Computed values

HoCd2Si2 in I4/mmm by DFT (r2SCAN) (remark: 4f moments left out) => magnetic moment 0.0 Bohr magnetons per atom
Ba2AsI in R-3m by DFT (r2SCAN) => magnetic moment 0.0 Bohr magnetons per atom
CaZnOS in R3m by r²SCANh => magnetic moment 0.0 Bohr magnetons per atom
LuBiF6 in P21/m by DFT (r2SCAN) => magnetic moment 0.0 Bohr magnetons per atom